Q: What does r2SCAN give for 2H-ScCuO$_2$?
A: The bulk modulus is 150 GPa.

Task: estimate the r2SCAN result for Nb$_3$Al$_5$O$_{12}$ (P$\bar{3}$c1).
Answer: bulk modulus 197 GPa

Q: What does r2SCAN give for GaCrB$_2$O$_6$ (R$\bar{3}$)?
A: The bulk modulus is 215 GPa.

Q: What does r2SCAN give for Ti$_2$LaCaO$_5$N (Pc)?
A: The bulk modulus is 187 GPa.

Q: What does r2SCAN+rVV10 give for CaYbCdSb2 (Cmc21)?
A: The bulk modulus is 38 GPa.

Task: estimate the r2SCAN result for GaAgGe$_2$P$_4$ (I$\bar{4}$2m).
Answer: bulk modulus 82 GPa

Task: estimate the r2SCAN result for PtRb$_2$ (Fm$\bar{3}$m).
Answer: bulk modulus 15 GPa

Task: estimate the r2SCAN result for MgNa$_3$P (P4/nmm).
Answer: bulk modulus 16 GPa

Q: What does r2SCAN give for Hf$_4$Gd$_2$O$_{11}$ (Cm)?
A: The bulk modulus is 218 GPa.

Q: What does r2SCAN+rVV10 give for Cs$_3$GeTe$_3$ (C2/c)?
A: The bulk modulus is 13 GPa.

Task: estimate the r2SCAN result for SnPdSe (Pca2$_1$).
Answer: bulk modulus 96 GPa

Q: What does PBEsol give for Ir$_3$Zr$_3$Hf$_2$ (P6$_3$/mcm)?
A: The bulk modulus is 177 GPa.

Task: estimate the r2SCAN result for InBaLiNaKTe$_3$ (P3m1).
Answer: bulk modulus 16 GPa

Q: What does r2SCAN give for ordered Zr$_{0.5}$Ti$_{0.5}$C (R$\bar{3}$m)?
A: The bulk modulus is 242 GPa.

Q: What does r2SCAN give for Sc$_6$LuSe$_8$ (Fm$\bar{3}$m)?
A: The bulk modulus is 76 GPa.

Task: estimate the r2SCAN result for Al$_5$Au$_3$Y$_2$ (Cmc2$_1$).
Answer: bulk modulus 106 GPa

Q: What does r2SCAN+rVV10 give for Tl2CaTe2 (R-3m)?
A: The bulk modulus is 27 GPa.

Q: What does PBEsol give for Au$_4$Li (I4/m)?
A: The bulk modulus is 135 GPa.

Task: estimate the r2SCAN result for CrB-type YCo (Cmcm).
Answer: bulk modulus 70 GPa

Q: What does PBEsol give for K2Cd17 (R-3m)?
A: The bulk modulus is 45 GPa.

Q: What does r2SCAN+U give for VAlO$_4$ (C2/m)?
A: The bulk modulus is 177 GPa.

Task: estimate the r2SCAN result for CdLi$_3$ (Pm$\bar{3}$m).
Answer: bulk modulus 22 GPa

Q: What does r2SCAN give for CoGa2S4 (I-4)?
A: The bulk modulus is 51 GPa.

Q: What does r2SCAN give for Bi2SnS4 (Pnma)?
A: The bulk modulus is 27 GPa.